DFT results

A C atom (bonded to 3 H and C) of intact adsorbed BuOH on OH-terminated anatase TiO2(001) (4.7 terminal OH nm⁻²) (surface coverage 0.78 nm⁻²) was studied in PBEsol ΔSCF on r2SCAN+rVV10 geometries (remark: not checked against measurements; the real surface's full reconstruction is left out), where its core-level C 1s binding-energy shift (relative to C bonded to 3 H and C in gaseous BuOH) equals -0.37 eV.
Pt_i in 4H-silicon carbide (P6_3mc, No. 186) (4H polytype, charge -2, atom: C with 3 Si at 1.80 to 1.86 Å and 1 Pt at 2.04 Å, 2.0 Å from the defect) was studied in PBEsol ΔSCF on r2SCAN geometries (remark: such values missed their lab check; less sure, as charge may have moved towards the hole), where its C 1s XPS chemical shift vs. the equivalent site in the defect-free crystal equals -1.41 eV and its C 1s core-level shift with respect to the site-averaged pristine bulk value equals -1.44 eV.
A C atom (bonded to 2 H, C and S) of intact adsorbed EtSH on pristine Pt(111) (surface coverage 0.94 nm⁻²) was studied in RPBE ΔSCF on r2SCAN+rVV10 geometries (remark: not checked against measurements), where its core-level C 1s binding-energy shift (relative to C bonded to 2 H, C and S in gaseous EtSH, after adding the adsorbate-free surface's work function) equals -1.05 eV.
Within HSE06 ΔSCF on r2SCAN+rVV10 geometries, a C atom (in C2H6N; bonded to 3 H and N; C-N 1.45 Å) of reacted ZrCp(NMe2)3 (split into C9H17N2Zr (on Al and N) and C2H6N (on Al)) on clean (10-10)-oriented AlN surface (surface coverage 0.59 nm⁻²) (remark: not checked against measurements; other products may be lower) is found to have a C 1s core-level shift (CLS) referenced to C with 3 H and one N as bonded neighbors in an isolated ZrCp(NMe2)3 molecule of -0.84 eV.
Within PBEsol ΔSCF on r2SCAN+rVV10 geometries, a C atom (in C11H24HfN3; bonded to 3 H and N; C-N 1.47 Å; one of 2 alike) of reacted HfCp(NMe2)3 (turned into C11H24HfN3 (with H from the slab, on Hf and O)) on HfO2(001) (monoclinic, hydroxylated, bridging OH at 7.6 nm⁻²) (surface coverage 0.95 nm⁻²) (remark: not checked against measurements; other products may be lower) is found to have a BE(C 1s) − BE(C 1s of C bound to 3 H and one N in gas-phase HfCp(NMe2)3) of -0.45 eV.
A C atom (in C8H19N2Ta; bonded to 2 H, N and C; one of 2 alike) of the adsorbed product of the step O-H* + O-Ta(NtBu)(NEt2)2* → (O)2Ta(NtBu)(NEt2)* + HNEt2 (earlier: Ta(NtBu)(NEt2)3 binds at O-H and loses NEt2 as HNEt2) on a-InGaZnO4 with OH coverage of 6.9 nm⁻² (surface coverage 0.86 nm⁻²) was studied in HSE06 ΔSCF on r2SCAN+rVV10 geometries (remark: not checked against measurements; one small patch, and a learned potential made the glass; the surface is metastable, as it has a lower form; the product may have lower forms), where its core-level C 1s binding-energy shift (relative to C bonded to 2 H, N and C in gaseous Ta(NtBu)(NEt2)3, a mean over 6 such atoms) equals -0.96 eV.
A C atom (in C2H5Zn; bonded to 2 H, C and Zn) of the adsorbed product of the step ZnEt2 → ZnEt* + Et* on pristine Pd(111) (surface coverage 0.95 nm⁻²) was studied in RPBE ΔSCF on r2SCAN+rVV10 geometries (remark: not checked against measurements; the product may have lower forms), where its core-level C 1s binding-energy shift (relative to C bonded to 2 H, C and Zn in gaseous ZnEt2, after adding the adsorbate-free surface's work function) equals -1.36 eV.
Within HSE06 ΔSCF on r2SCAN+rVV10 geometries, a C atom (in C7H9Ru; bonded to H, 2 C and Ru; one of 4 alike) of the adsorbed product of the step N-H* + Ru(EtCp)2 → N-Ru(EtCp)* + EtCpH on β-Si3N4(0001) surface with 6.0 NH2 and 6.0 NH groups per nm² (surface coverage 0.67 nm⁻²) (remark: not checked against measurements; the product may have lower forms) is found to have a core-level C 1s binding-energy shift (relative to C bonded to H, 2 C and Ru in gaseous Ru(EtCp)2, the lower in binding energy of 2 such) of -1.08 eV.
Within PBEsol ΔSCF on r2SCAN+rVV10 geometries, a C atom (in C6H5CoO; bonded to H, 2 C and Co; one of 5 alike) of the adsorbed product of the step CoCp(CO)2 → Co(C5H5)(CO)* + CO* on pristine Cu(100) (surface coverage 0.99 nm⁻²) (remark: not checked against measurements; the product may have lower forms) is found to have a core-level C 1s binding-energy shift (relative to C bonded to H, 2 C and Co in gaseous CoCp(CO)2, after adding the adsorbate-free surface's work function) of -1.65 eV.
A C atom (in a molecule with no bond to the surface; bonded to 3 H and O; one of 3 alike) of intact adsorbed Si(nPr)(OMe)3 on amorphous SiO2 bearing 4.1 silicon-bound CH3 groups per square nanometer (surface coverage 0.69 nm⁻²) was studied in r2SCAN ΔSCF on r2SCAN+rVV10 geometries (remark: not checked against measurements; one small patch, and a learned potential made the glass), where its core-level C 1s binding-energy shift (relative to C bonded to 3 H and O in gaseous Si(nPr)(OMe)3, a mean over 3 such atoms) equals -0.75 eV, its initial-state part of the C 1s shift (relative to C bonded to 3 H and O in gaseous Si(nPr)(OMe)3, a mean over 3 such atoms) equals -0.15 eV and its final-state (screening) part of the C 1s shift (relative to C bonded to 3 H and O in gaseous Si(nPr)(OMe)3, a mean over 3 such atoms) equals -0.60 eV.
Within HSE06 ΔSCF on r2SCAN geometries, Bi on Ge's site next to C on Ge's site in diamond-cubic Ge (Fd-3m) (at the measured lattice, charge +1, atom: C with 3 Ge at 2.08 Å and 1 Bi at 2.39 Å, part of the defect) (remark: such values missed their lab check; one k-point can split like atoms by about 0.3 eV) is found to have a ΔE_B(C 1s) relative to C_Ge (q = 0) of 0.23 eV.
Within r2SCAN ΔSCF on r2SCAN+rVV10 geometries, a C atom (bonded to 3 H and C; one of 2 alike) of intact adsorbed ZnEt2 on clean a-Al2O3 slab (surface coverage 0.90 nm⁻²) (remark: not checked against measurements; one small patch, and a learned potential made the glass; at best metastable, as a reacted form is lower; a bond of the surface opens) is found to have a C 1s binding energy shift vs. C bonded to 3 H and C in gas-phase DEZ of -0.65 eV, an initial-state part of the C 1s shift (relative to C bonded to 3 H and C in gaseous ZnEt2) of 0.45 eV and a core-hole screening (final-state) term of the C 1s binding energy shift w.r.t. C with 3 H and one C neighbors in gas-phase DEZ of -1.10 eV.
A C atom (bonded to 2 O and C, and to O of the surface) of intact adsorbed CF3COOH on pristine monoclinic ZrO2(-111) (surface coverage 0.75 nm⁻²) was studied in PBEsol ΔSCF on r2SCAN+rVV10 geometries (remark: not checked against measurements; at best metastable, as a reacted form is lower; a bond of the surface opens), where its C 1s BE shift (reference: C attached to C and 2 O in CF3COOH vapor) equals -1.72 eV.
Within RPBE ΔSCF on r2SCAN+rVV10 geometries, a C atom (in C8H10O2Ru; bonded to 2 H, C and Ru; one of 2 alike) of the adsorbed product of the step Ru(dmbd)(CO)3 → Ru(dmbd)(CO)2* + CO* (dmbd = 2,3-dimethylbutadiene) on pristine Ta(110) (surface coverage 0.81 nm⁻²) (remark: not checked against measurements; the product may have lower forms) is found to have a core-level C 1s binding-energy shift (relative to C bonded to 2 H, C and Ru in gaseous Ru(dmbd)(CO)3, after adding the adsorbate-free surface's work function) of -1.67 eV.
Within HSE06 ΔSCF on r2SCAN+rVV10 geometries, a C atom (in C2H5; bonded to 2 H and C, and to Si of the surface) of reacted AlEt3 (split into C4H11AlO (with OH from the slab, with no bond to the surface) and C2H5 (on Si)) on Si0.5Ge0.5(100) with OH and H coadsorbed at the Si and Ge sites, respectively, of every dimer, on alternate sides of the row (surface coverage 0.82 nm⁻²) (remark: not checked against measurements; one random arrangement of the alloy; other products may be lower) is found to have a carbon 1s core-electron binding energy shift (ΔCEBE) from C bonded to 2 H, C and Al in an isolated Al(C₂H₅)₃ molecule of -0.57 eV.
Within PBEsol ΔSCF on r2SCAN+rVV10 geometries, a C atom (in C6H18HfN3; bonded to 3 H and N; one of 6 alike) of the adsorbed product of the step Hf(NMe2)4 → Hf(NMe2)3* + NMe2* on pristine Al(111) (surface coverage 0.91 nm⁻²) (remark: not checked against measurements; the product may have lower forms; the hole is probably overscreened in this small cell; a charge-transfer final state, so the main line may lie higher) is found to have a core-level C 1s binding-energy shift (relative to C bonded to 3 H and N in gaseous Hf(NMe2)4, a mean over 8 such atoms, after adding the adsorbate-free surface's work function) of -0.59 eV.
A C atom (in C2H2F3O2; bonded to 3 F and C) of reacted CF3COOH (turned into C2H2F3O2 (with H from the slab, on Si)) on Si(111), with one H on each top Si atom (coverage 0.87 per nm²) was studied in r2SCAN ΔSCF on r2SCAN+rVV10 geometries (remark: not checked against measurements; other products may be lower), where its C 1s BE shift (reference: C attached to C and 3 F in CF3COOH vapor) equals -2.10 eV, its initial-state contribution to the C 1s core-level shift relative to C bonded to 3 F and C in gas-phase CF3COOH equals -0.71 eV and its final-state contribution to the C 1s core-level shift relative to C bonded to 3 F and C in gas-phase CF3COOH equals -1.39 eV.
A C atom (bonded to 3 H and N; C-N 1.45 Å; one of 2 alike) of intact adsorbed Ta(NMe2)5 on Si-terminated bare CoSi2(111) surface (outermost trilayer Si-Co-Si) (surface coverage 0.91 nm⁻²) was studied in PBEsol ΔSCF on r2SCAN+rVV10 geometries (remark: not checked against measurements; at best metastable, as a reacted form is lower; the hole is probably overscreened in this small cell; a charge-transfer final state, so the main line may lie higher), where its C 1s binding energy plus the adsorbate-free surface's work function, minus the 1s binding energy of C bonded to 3 H and N in gas-phase Ta(NMe2)5 equals 1.33 eV.
Within RPBE ΔSCF on r2SCAN+rVV10 geometries, a C atom (in C6H18HfN3; bonded to 3 H and N; one of 6 alike) of the adsorbed product of the step Hf(NMe2)4 → Hf(NMe2)3* + NMe2* on W(110) surface with a 1/2 ML (2×1) oxygen overlayer in threefold sites (surface coverage 0.88 nm⁻²) (remark: not checked against measurements; the product may have lower forms) is found to have a core-level C 1s binding-energy shift (relative to C bonded to 3 H and N in gaseous Hf(NMe2)4, a mean over 8 such atoms, after adding the adsorbate-free surface's work function) of -0.64 eV.
Within all-electron r2SCAN ΔSCF on r2SCAN+rVV10 geometries, a C atom (bonded to 2 H and 2 C; C-C 1.50 to 1.53 Å; one of 2 alike) of gaseous cyclohexene (molecule in vacuo) is found to have a XPS chemical shift of C 1s vs. C bonded to 4 H in CH4(g) of -0.35 eV.
A C atom (bonded to 3 H and C; 5.1 Å above the adsorbate-free surface's top heavy atom; one of 3 alike) of intact adsorbed Mo(NtBu)2(NMe2)2 on Ru(0001), with a quarter layer of O in hcp hollows (2×2) (coverage 0.57 per nm²) was studied in PBEsol ΔSCF on r2SCAN+rVV10 geometries (remark: not checked against measurements; the hole is probably overscreened in this small cell; a charge-transfer final state, so the main line may lie higher), where its core-level C 1s binding-energy shift (relative to C bonded to 3 H and C in gaseous Mo(NtBu)2(NMe2)2, after adding the adsorbate-free surface's work function) equals 0.69 eV.
Within RPBE ΔSCF on r2SCAN+rVV10 geometries, a C atom (bonded to H and 2 C, and to Mo of the surface; C-C 1.43 to 1.45 Å, C-surface Mo 2.58 Å; one of 2 alike) of intact adsorbed benzotriazole on pristine Mo(110) (surface coverage 0.89 nm⁻²) (remark: not checked against measurements) is found to have a core-level C 1s binding-energy shift (relative to C bonded to H and 2 C in gaseous benzotriazole, a mean over 2 such atoms, after adding the adsorbate-free surface's work function) of -1.40 eV.
Within RPBE ΔSCF on r2SCAN+rVV10 geometries, a C atom (bonded to H and 2 C, and to Co of the surface; C-C 1.43 to 1.44 Å, C-surface Co 2.02 Å; one of 2 alike) of intact adsorbed PhSH on pristine Co(0001) (surface coverage 1.19 nm⁻²) (remark: not checked against measurements; at best metastable, as a reacted form is lower) is found to have a core-level C 1s binding-energy shift (relative to C bonded to H and 2 C in gaseous PhSH, C-C 1.39 Å, the higher in binding energy of 2 such, after adding the adsorbate-free surface's work function) of -1.10 eV.
Within PBEsol ΔSCF on r2SCAN+rVV10 geometries, a C atom (in C2H6Ga; bonded to 3 H and Ga; one of 2 alike) of the adsorbed product of the step O-H* + GaMe3 → O-GaMe2* + CH4 on hydroxylated SnO2(110) surface of rutile carrying 4.7 terminal plus 4.7 bridging OH per nm² (surface coverage 0.78 nm⁻²) (remark: not checked against measurements; the product may have lower forms) is found to have a C 1s binding energy shift with respect to C bound to 3 H and one Ga in gaseous trimethylgallium of -1.03 eV.